Computed values

Within ωB97M-V//ωB97X-D3(BJ), the exchange reaction SiCl2(CH3)2(g) + Al(CH3)3(g) → SiCl(CH3)3(g) + Al(CH3)2Cl(g) (remark: not checked against measurements) is found to have a reaction enthalpy at 298 K of -74.0 kJ/mol, a Gibbs energy of reaction at 100 °C and 1 bar of -73.9 kJ/mol, a Gibbs energy of reaction at 200 °C and 1 bar of -74.1 kJ/mol, a Gibbs energy of reaction at 300 °C and 1 bar of -74.4 kJ/mol and a Gibbs energy of reaction at 400 °C and 1 bar of -74.7 kJ/mol.
the gas-phase dissociation NbCl4(NHtBu)⁻ → NbCl4 + NHtBu⁻ was studied in ωB97M-V//ωB97X-D3(BJ) (remark: not checked against measurements), where its dissociation energy at 0 K equals 4.80 eV.
Within hybrid DFT (HSE06), Ca_Al in Al7ScN8 [No. 8] (an ordered alloy, on the 2a site with 4 N neighbours at a mean 1.91 Å) (remark: a further charge may be stable; not checked against measurements) is found to have a highest stable charge of 1 e and a lowest stable charge of -1 e.
Within DFT (LDA), HfO2 (polar orthorhombic, No. 29) doped with Ca and W on 3.12% and 3.12% of the cation sites respectively (stress-free, one quasi-random Hf30CaWO64 cell, uniform polarization reversal with the polar and spacer layers swapping roles) (remark: not checked against measurements) is found to have an energy of the reversed state relative to the start, with the dopants left in place of 0.2 meV per formula unit and a spontaneous polarization (half the charge switched along c) of 56.4 μC/cm².
A surface Ti atom (bonded to 5 O, and to I of the adsorbate; 1.5 Å below the adsorbate-free surface's top heavy atom) beside reacted SiH2I2 (split into H2ISi (on O) and I (on Ti)) on hydroxylated anatase TiO2(001) at a terminal OH coverage of 4.7 nm⁻² (coverage 0.78 per nm²) was studied in HSE06 ΔSCF on r²SCAN+rVV10 geometries (remark: its lab check passed, but had no case like this; the real surface's full reconstruction is left out; other products may be lower; less sure for a transition metal in a compound), where its core-level Ti 2p3/2 binding-energy shift (relative to the substrate's own line) equals -0.55 eV.
The band of the in-plane vibration of H bonded to three Rh (8 modes per cell) at the reacting site after the step SiH3* → SiH2* + H* (earlier: SiH4 dissociates at its bond to H) on bare rhodium (111) substrate (1.0 nm² cell) was studied in rev-vdW-DF2 (remark: such values missed their lab check in r2SCAN+rVV10; two H had left the Si atom beforehand, which the equation doesn't show; the product may have lower forms), where its harmonic wavenumber (intensity-weighted mean) equals 765 cm-1.
Within PBEsol ΔSCF on r²SCAN+rVV10 geometries, an N atom (bonded to 2 C and Hf; one of 2 alike) of intact adsorbed HfCp(NMe2)3 on hydroxylated m-HfO2(001) at a bridging OH coverage of 7.6 nm⁻² (coverage 0.95 per nm²) (remark: its lab check passed, but had no case like this; partly dissociated, with a bond stretched by over 18%; at best metastable, as a reacted form is lower) is found to have a core-level N 1s binding energy (from the vacuum level of the adsorbate-free surface, calibrated to one measured line) of 402.64 eV.
As incorporated on the Si sublattice where Si-terminated NiSi2(111) meets Ta-terminated WC-type TaN(0001) in a coincidence lattice (one solute atom per 0.88 nm², matched at 7:12 surface cells, rotated by 10.9°, TaN strained by -1% and -1%) was studied in DFT (r2SCAN) (remark: not checked against measurements; an idealized interface, with no sites tried inside the TaN), where its segregation energy from a substitutional site in bulk NiSi2 (negative if bound) (most stable site) equals -0.45 eV.
Within r²SCAN with semicore states, an O atom (bonded to 4 Zn at 1.96 to 2.09 Å) in amorphous In-Zn oxide (In:Zn = 1:2) (defect-free, quenched sample 5) (remark: such values missed their lab check; a learned potential made the glass) is found to have a quadrupole coupling C_Q of ¹⁷O of 2.14 MHz.
Ag_C in C (carbon) [No. 227] (charge 0, spin 3/2, about Td symmetry, nucleus: Ag with 12 C at 1.90 to 2.58 Å, part of the defect and with the most spin) was studied in PBEsol on HSE06 geometries, where its net spin on the atom (in its Voronoi cell) equals 0.531 electrons.
m-phase ZrO2 (P21/c) containing lanthanum at 6.25% and tantalum at 6.25% of all cations (clamped to the polar phase's (001) plane at +2% biaxial strain, in its own lowest orientation, one quasi-random Zr28La2Ta2O64 cell) was studied in r²SCAN+rVV10, where its mean bond length of La equals 2.359 Å and its mean bond length of Ta equals 2.033 Å.
The Si_La-Si_La complex in hexagonal lanthanum oxide [No. 164] (charge 0, atom: O with 1 Si at 1.64 Å and 3 La at 2.51 to 3.27 Å, 1.6 Å from the defect) was studied in r²SCAN ΔSCF (remark: such values missed their lab check), where its core-level O 1s binding-energy shift (relative to the same site in the perfect crystal) equals 0.80 eV, its core-level O 1s binding-energy shift (relative to the mean over O's sites in the perfect crystal) equals 0.93 eV, its initial-state part of the O 1s shift (relative to the same site in the perfect crystal) equals 0.14 eV and its final-state (screening) part of the O 1s shift (relative to the same site in the perfect crystal) equals 0.66 eV.
Within r²SCAN+rVV10, the reaction SiH2Cl* + H* → SiH2* + HCl(g) (elimination from an adsorbed fragment; the group's Cl leaves with the other site's H, and its Si atom bonds to that site) at an atom of a step's edge and a top atom bonded to it (Si-SiH2Cl and C-H) on otherwise H-covered 4H-SiC(000-1) with bilayer steps (2.62 nm² cell) is found to have a length of the new Si-C bond in the product of 1.89 Å.
Within r²SCAN on HSE06 geometries, Hf_Al in theta-alumina (charge 0, spin 1/2, on the Al site with 6 O at a mean 1.93 Å, about Cs symmetry, nucleus: O with 3 Al at 1.75 to 1.88 Å, 3.43 Å from the atom with the most spin) (remark: in a test radical the isotropic part was over 25% off the all-electron value) is found to have an isotropic ¹⁷O hyperfine coupling a of -31.2 MHz and an axial ¹⁷O hyperfine coupling b (A∥ = a + 2b) of -2.98 MHz.
Within PBEsol on HSE06 geometries, the F_O-Zn_In complex in cubic indium oxide (charge +1, spin 1/2, on the In site with 6 O at a mean 2.19 Å, about C1 symmetry, nucleus: In with 6 O at 2.12 to 2.39 Å, 4.78 Å from the atom with the most spin) (remark: the isotropic part lacks core polarization) is found to have an isotropic ¹¹⁵In hyperfine coupling a of -92.8 MHz and an axial ¹¹⁵In hyperfine coupling b (A∥ = a + 2b) of 1.72 MHz.
Within HSE06-D3(BJ)//r²SCAN+rVV10, the etch step (*N)Si(OH)3 + H2O(g) → *NH + Si(OH)4(g) (H2O breaking the last Si-N back bond, with a neighbouring group of the surface as the proton's relay; once the site has reacted with 2 H2O) on β-Si3N4(0001) with 6.0 NH2 and 6.0 NH per nm² (1.50 nm² cell) is found to have a calculated gap of the thin slab with its surface states (before the step) of 4.47 eV, a highest occupied level of the slab (before the step, relative to vacuum) of -5.23 eV, a lowest unoccupied level of the slab (before the step, relative to vacuum) of -0.76 eV, a calculated gap of the thin slab with its surface states (after the step, with any gaseous product gone) of 4.17 eV, a highest occupied level of the slab (after the step, with any gaseous product gone, relative to vacuum) of -4.89 eV and a lowest unoccupied level of the slab (after the step, with any gaseous product gone, relative to vacuum) of -0.72 eV.
Within DFT (r2SCAN), an O atom (bonded to 3 In and 1 Ga; 2.71 Å from the defect) at an O vacancy with one H 2.7 Å away (charge -1; as H on metal; the missing O was bonded to 4 In; the metals nearest to the vacant site are In at 1.9 Å, In at 2.3 Å, In at 2.6 Å, In at 2.7 Å and In at 2.8 Å) in amorphous In-Ga-Zn oxide (In:Ga:Zn = 3:1:1) (remark: such values missed their lab check; a learned potential made the glass; it may ionize in a larger cell; metals trap two of the electrons, and in HSE06 such forms are almost never as stable as charge +1) is found to have a quadrupole coupling C_Q of ¹⁷O of -2.95 MHz and a field-gradient asymmetry η of 0.62.
Within HSE06 + one-dimensional multiphonon theory, a vacancy of Te in ZnTe [F-43m] (net spin 1 μB at charge +1 and 0 μB at charge 0) (remark: one charge is never the lowest (negative U); one vibration describes it poorly; other routes probably dominate; such values missed their lab check badly, and real capture can be far faster) is found to have a direct multiphonon capture cross-section at 300 K (electron capture at charge +1) of 1.3e-16 cm², a direct multiphonon capture cross-section at 150 K (electron capture at charge +1) of 3.1e-18 cm², a direct multiphonon capture cross-section at 450 K (electron capture at charge +1) of 8e-16 cm², a direct multiphonon capture coefficient at 300 K (electron capture at charge +1) of 4.6e-09 cm³/s and an activation energy of the capture cross-section near 300 K (electron capture at charge +1) of 0.13 eV.
gaseous SiCl2(C2H4) (name: dichloro(ethylene)silicon) was studied in binary-encounter-Bethe (BEB) theory on G0W0 levels//ωB97X-D3(BJ) (remark: not checked against measurements), where its electron energy at the peak of the ionization cross section equals 68 eV.
Within PBE0-D3(BJ)/SMD//B3LYP-D4, Ga–N bond cleavage in Ga(OH)F(H2O)-NHGa(OH)2(H2O) (a cluster model of GaN) by HF in aqueous solution (3 further explicit waters, etchant at 1 mol/L, a path on which the metal first binds the new group) (remark: this method missed its lab check; the metal has fewer neighbors than in many solids, so may react far more easily than its film; the metal may hold too few waters; ωB97M-V's barriers on metals are below measured ones; forms with a further bridge, which can be much lower, were left out) is found to have a Gibbs energy barrier at 25 °C (largest rise from the reactants or any minimum reached first) of 61.7 kJ/mol and a log10 of the Eyring rate per bond in s⁻¹ (25 °C, 1 mol/L of etchant) of 2.0.
Within ωB97M-V//ωB97X-D3(BJ), the gas-phase ligand exchange Rh(CH2CHCH2)3 + TiCl4 → Rh(CH2CHCH2)2Cl + Ti(CH2CHCH2)Cl3 (remark: not checked against measurements; part of the path wasn't followed, so the barrier may be higher; a lower saddle may exist) is found to have a transition-state enthalpy at 298 K (relative to the separated reactants, singlet path, step 1 of 2) of 52.4 kJ/mol.
Within optB86b-vdW on r²SCAN geometries, Si_i in ZrC (zirconium carbide) [No. 225] (remark: not checked against measurements) is found to have a solution energy (against bulk Si) of 5.00 eV.
Zr migration by the vacancy mechanism in Pd2Si [P-62m] (on Pd's site, paired with a vacancy of Pd) was studied in DFT (r2SCAN) (remark: this method missed its lab check; the whole cell distorts, so it may depend on the cell's size), where its activation energy of diffusion at a fixed vacancy concentration equals 1.27 eV.
Within DFT (r2SCAN), one additional C atom incorporated in an amorphous Ru72B28 matrix (in one cell, at the most stable site, with nearby atoms Ru 1.97, Ru 2.00, Ru 2.03, Ru 2.03, Ru 2.11 Å away) (remark: a most stable site has a host atom moved to another place, and a lower one may have been missed; a learned potential made the glass) is found to have a Bader charge of C of -0.72 e, a rough partial volume of C of 6.8 Å³ and a largest displacement of a host atom (one of B) of 2.40 Å.